NiIn2 (Fddd), (010) surface, 7.0 Å film by r2SCAN -> vacuum work function 4.23 eV
Ta₂MoGa (110) (P4/mmm), thickness t = 7.0 Å by r²SCAN+SOC -> vacuum work function 4.93 eV
GdPtSi (110) (I4₁md), thickness t = 5.8 Å by PBEsol -> vacuum work function 3.82 eV
CuGaGe (110) (F4̄3m), thickness t = 8.2 Å by HISS+SOC -> vacuum work function 4.61 eV
Ru₂CuAl₆ (100) (C2/m), thickness t = 12.5 Å by PBEsol -> vacuum work function 3.96 eV
VPt₂S₄Te₂ (C2/m), two-dimensional crystal, thickness of 2 layers by HSE06+D3(BJ) (remark: doubtful: the cells may differ in a second way, such as a distortion that only some of them made, so their differences needn't come from the stated change) -> vacuum work function 5.08 eV
NbRuNiAl (100) (I4̄m2), thickness t = 6.0 Å by PBEsol -> vacuum work function 4.38 eV
AuSn₅P₄ (001) (I4/mmm), thickness t = 13.8 Å by r²SCAN+SOC -> vacuum work function 4.10 eV
TiMoSe₄, two-dimensional crystal by r2SCAN -> vacuum work function 5.81 eV
Sc₆SiS₅ (010) (C2/m), thickness t = 5.5 Å by PBEsol -> vacuum work function 2.96 eV
AgIn₅ (110) (P4/mmm), thickness t = 6.9 Å by LDA -> vacuum work function 4.28 eV
BaCrS₃ (101̄0) (P6₃/mmc), thickness t = 5.7 Å by PBEsol -> vacuum work function 4.02 eV
CoSn₄ (100) (P4/nbm), thickness t = 9.3 Å by PBEsol -> vacuum work function 4.27 eV
BaCuSe2, (001) film, about 9 Å thick (on the ordered crystal's own axes) by LDA -> vacuum work function 5.06 eV
Hf4ZrS8Te2, P substituting for S (site 2 of 4) in a sheet, 1 in 24 by HSE06 (remark: doubtful) -> vacuum work function 5.76 eV
W₅Ir₄Ni (110) (P4/mmm), thickness t = 7.7 Å by SOGGA -> vacuum work function 4.80 eV